Simulation summary

At the DFT-PBEsol level, Br$_4$Cs$_2$Pb (C2/m, #12) (remark: doubtful) shows a CBM effective mass of 0.63 m₀.
According to DFT-r2SCAN, Ba2Sn3PbTe6 (Cm) has a CBM effective mass of 0.21 m₀.
According to vdW-DF, a nanosheet of S$_2$Se$_4$Zr$_3$ (C2/m, #12) (2 layers) (remark: doubtful) has a CBM effective mass of 0.45 m₀.
According to TASK, ordered AlSi$_{0.5}$Ge$_{0.5}$O$_3$ (P31m, #157) has a CBM effective mass of 0.51 m₀.